First-principles data

According to TASK, hydrogen interstitial close to the amorphous SiO2/amorphous InGaZnO4 interface (depth of 4.1 Å in amorphous SiO2 from interface 2, 1 O neighbor(s) in charge state +1, 1 Si neighbor(s) in charge state -1) (remark: one site in one model; one charge is only metastable; the same calculation in HSE06 missed its lab check) has an Et − Ev (+1/0), a-InGaZnO4 of 3.58 eV.
At the TASK level, defect complex of an oxygen vacancy and an added hydrogen atom near the a-Al2O3/a-InGaZnO4 heterointerface (at a depth of 2.4 Å in amorphous InGaZnO4 from interface 1) (remark: one site in one model; the glass itself may hold the carrier; the passivant doesn't stay bonded at the defect; a nearby site is lower; a lower state of another sort isn't counted; includes a wider rearrangement of the stack; the same calculation in HSE06 missed its lab check) shows an Et − Ev (+3/+1), a-InGaZnO4 of 1.50 eV.